Computed values

[HSE06] Ag2In2SeS3 [C2]: average nearest-neighbor distance around In (CN = 4) = 2.508 angstrom
[GGA-PBEsol] monoclinic In2SbGaAlAs5 [Cm]: average nearest-neighbor distance around In (CN = 4) = 2.640 angstrom, average nearest-neighbor distance around Sb (CN = 4) = 2.770 angstrom
[HSE06] triclinic GaIn5P4As2 [P1]: average nearest-neighbor distance around In (CN = 4) = 2.581 angstrom
[r²SCAN] Al5InSbAs5 [Cm]: average nearest-neighbor distance around In (CN = 4) = 2.675 angstrom, average nearest-neighbor distance around Al (CN = 4) = 2.546 angstrom
[r²SCAN] triclinic In5AlGa2N8 [P1]: average nearest-neighbor distance around In (CN = 4) = 2.159 angstrom
[r²SCAN] Sc3InBi2O4 [Amm2]: average nearest-neighbor distance around In (CN = 4) = 2.271 angstrom
[r²SCAN] monoclinic In2GaB2N5 [Cm]: average nearest-neighbor distance around In (CN = 4) = 2.131 angstrom
[r²SCAN] monoclinic InSrClBr2 [P21/m]: average nearest-neighbor distance around In (CN = 4) = 3.169 angstrom
[HSE06] monoclinic In2PSb [Cm]: average nearest-neighbor distance around In (CN = 4) = 2.697 angstrom
[r2SCAN+D3(BJ)] monoclinic GaIn3Sb4Se4 [Cm]: average nearest-neighbor distance around In (CN = 4) = 2.685 angstrom, average nearest-neighbor distance around Ga (CN = 4) = 2.526 angstrom
[HSE06] monoclinic GaInZnTe2Se2 [C2]: average nearest-neighbor distance around In (CN = 4) = 2.698 angstrom, average nearest-neighbor distance around Ga (CN = 4) = 2.541 angstrom
[r²SCAN] monoclinic Al3Ga2InAs4Sb2 [Cm]: average nearest-neighbor distance around In (CN = 4) = 2.666 angstrom, average nearest-neighbor distance around Ga (CN = 4) = 2.521 angstrom
[r2SCAN+D3(BJ)] monoclinic In4TeSe2S [Cm]: average nearest-neighbor distance around In (CN = 4) = 2.696 angstrom
[r²SCAN] monoclinic In3AlPAsSb2 [Cm]: average nearest-neighbor distance around In (CN = 4) = 2.720 angstrom, average nearest-neighbor distance around Al (CN = 4) = 2.553 angstrom
[r²SCAN] orthorhombic Ga3InP4 [Amm2]: average nearest-neighbor distance around In (CN = 4) = 2.513 angstrom
[HSE06] monoclinic In2GaBP4 [Pm]: average nearest-neighbor distance around In (CN = 4) = 2.522 angstrom
[r²SCAN] monoclinic In4PAsSb2 [Cm]: average nearest-neighbor distance around In (CN = 4) = 2.725 angstrom
[r²SCAN] monoclinic InAlB2PAs3 [Cm]: average nearest-neighbor distance around In (CN = 4) = 2.522 angstrom, average nearest-neighbor distance around Al (CN = 4) = 2.406 angstrom
[r²SCAN] triclinic Ga3InS4Te2 [P1]: average nearest-neighbor distance around In (CN = 4) = 2.576 angstrom
[r²SCAN] orthorhombic Ga2In3Sb3Te3 [Pmm2]: average nearest-neighbor distance around In (CN = 4) = 2.818 angstrom
[HSE06] monoclinic Al2GaInP3Sb [Cm]: average nearest-neighbor distance around In (CN = 4) = 2.611 angstrom, average nearest-neighbor distance around Ga (CN = 4) = 2.456 angstrom
[r²SCAN] KTlInTaSe4 [I222]: average nearest-neighbor distance around In (CN = 4) = 3.116 angstrom